DFT results

Compound  Symmetry  Case  Functional  Result
CaAgSb  Pnma  (011) surface  DFT-PBE  surface energy γ 0.66 J m⁻²
α-CsPbI3  Pm-3m  -  r²SCAN+rVV10  magnetization M 0.00 μ_B/atom
Cu3HgGaS4  Cm  -  DFT-r2SCAN  magnetization M 0.00 μ_B/atom
trigonal Mg3Zn4Ge4TeO18  P3  -  DFT-HSE06  calculated minimum direct energy gap 4.60 eV
ZnSe doped to 10^17.7 atoms/cm³ with sodium and to 10^16 atoms/cm³ with beryllium (grown at 1000 °C, anion share 0.9)  -  -  Ours   (r²SCAN)  log₁₀ of the valence-band hole concentration in cm⁻³ 17.93; acceptor transition level relative to the VBM 0.0820 eV; supersaturation expressed as a chemical potential difference -0.449 eV
monoclinic Pb7BeI16  Cm  -  r²SCAN+rVV10  volume 42.4 Å³/atom
monoclinic Ti3Nb2Ge3  C2/m  He(i) center  DFT-r2SCAN  E_b of one added He atom -2.05 eV; lattice volume expansion due to a single helium interstitial 4.8 Å3; change in total magnetic moment of the cell on adding one He atom 0.00 μB
tetragonal TlAl2PS2  P-4m2  -  DFT-HSE06  calculated minimum direct energy gap 2.38 eV